Simulation summary

Calculations on monoclinic (P21/c) Hf0.5Zr0.5O2 with Y on 6.25% of the cation sites and H on 3.12% of the anion sites (stress-free, one quasi-random Hf15Zr15Y2O62H2 cell) with r2SCAN+rVV10 yield an average AIM (Bader) charge of Y of 2.22 e, an average AIM (Bader) charge of Hf of 2.72 e, an average AIM (Bader) charge of Zr of 2.68 e, an average AIM (Bader) charge of O of -1.36 e and an average AIM (Bader) charge of H of -0.64 e.
Calculations on polar orthorhombic (Pca21) HfO2 with Y on 6.25% of the cation sites and Ta on 6.25% of the cation sites (epitaxial constraint: polar phase (001), biaxial strain 0%, orientation of lowest energy for this phase, 1 SQS, Hf28Y2Ta2O64) with r2SCAN+rVV10 yield an average AIM (Bader) charge of Y of 2.25 e, an average AIM (Bader) charge of Hf of 2.73 e, an average AIM (Bader) charge of Ta of 3.04 e and an average AIM (Bader) charge of O of -1.36 e.
Calculations on polar orthorhombic (Pca21) ZrO2 with Y on 6.25% of the cation sites and W on 3.12% of the cation sites (zero stress, one Zr29Y2WO64 special quasirandom structure (SQS)) with r2SCAN+rVV10 yield an average AIM (Bader) charge of Y of 2.25 e, an average AIM (Bader) charge of Zr of 2.69 e, an average AIM (Bader) charge of W of 3.13 e and an average AIM (Bader) charge of O of -1.34 e.